First-principles data

Compound & System & Functional & Remark & Initial-state O 1s binding-energy shift (relative to its element's mean in the defect-free film) [eV] & Initial-state O 1s binding-energy shift (relative to the same atom without the defect) [eV] \\
\hline
amorphous phase of InGaZnO4 (270 K/ps quench) & O atom (bonded to 2 Ga and 1 Zn; 3.02 Å from the defect) at an O vacancy holding one H (charge +1; as H on metal; the missing O was bonded to 2 In and 2 Ga; nearest metals Ga at 1.8 Å, In at 2.1 Å, Ga at 2.3 Å, In at 2.5 Å and In at 3.6 Å) & r2SCAN & not checked against measurements; a learned potential made the glass; without the cell's charged background, about 0.2 eV higher per unit of positive charge; with the core hole its sign may differ & 0.64 & 0.07 \\